Calculated properties

| crystal | space group | system | method | ionization potential [eV] |
|---|---|---|---|---|
| BiFeB2O6(10-14) slab | R-3 | - | r²SCAN+U | 6.48 |
| Pb2SnO4 | P42/mbc | (110) surface | r2SCAN | 4.96 |
| AlAsTe | Pnma | (001) surface | r²SCAN+rVV10 | 5.04 |
| MoVCrO7(010) slab | P-1 | - | r²SCAN+U | 6.86 |
| ordered Mg0.25Cd0.75S(114) slab | P-4m2 | - | r2SCAN | 6.33 |
| In3GeO6(0001) slab | R-3 | - | r2SCAN | 4.69 |
| Ga2BeS4(103) slab | I-42m | - | r2SCAN | 6.99 |
| K2P3(011) slab | Fddd | - | r2SCAN | 3.11 |
| LaLiO2(102) slab | P21/c | - | r2SCAN | 4.37 |
| zinc-blende MgSe(110) slab | - | - | r²SCAN+rVV10 | 6.47 |
| Ti2In2O7(110) slab | C2/m | - | r2SCAN | 7.39 |
| schafarzikite-type NiSb2O4(110) slab | - | - | r2SCAN | 5.72 |
| Al4ZnAs4Se(11-20) slab | R3m | - | r²SCAN+rVV10 | 5.62 |
| SnAu2SrS4(011) slab | C2221 | - | r2SCAN | 5.88 |
| β-SrCN2 | R-3m | (01-12) surface | r2SCAN | 4.45 |
| Zn3CaO4(010) slab | Cm | - | r2SCAN | 4.94 |
| Y2O2Se(01-11) slab | P-3m1 | - | r2SCAN | 4.92 |
| Y2BaF8(100) slab | C2/m | - | r2SCAN | 8.80 |
| ordered CdTe0.2Se0.8(210) slab | I-4 | - | r²SCAN+rVV10 | 5.84 |
| CdMg2Te3(010) slab | Cc | - | r2SCAN | 6.00 |
| GeC6As2H18Cl4 | P21/c | (100) surface | r²SCAN+rVV10 | 6.34 |
| InSc3S6(26-1) slab | C2/c | - | r2SCAN | 6.16 |
| ZnNiGeO4 | P4122 | (001) surface | r²SCAN+U | 5.93 |
| Li2HgSnTe4 | I-42m | (101) surface | r²SCAN+rVV10 | 5.37 |
| In2GeSe(110) slab | I-42d | - | r2SCAN | 4.97 |
| Ba4Ta2O9 | P63/m | (0001) surface | r2SCAN | 3.50 |
| FeY2SbO7(010) slab | Imma | - | r2SCAN | 5.08 |
| BiTaO4 | P-1 | (010) surface | r²SCAN+rVV10 | 5.79 |
| AlInHgSe4(100) slab | I-4 | - | r²SCAN+rVV10 | 6.20 |
| MgB2O4(101) slab | Pbcn | - | r2SCAN | 7.17 |
| VCdAgO4(121) slab | Pnma | - | r2SCAN | 6.42 |
| Hg5SeS4 | R3m | (11-20) surface | r²SCAN+rVV10 | 5.69 |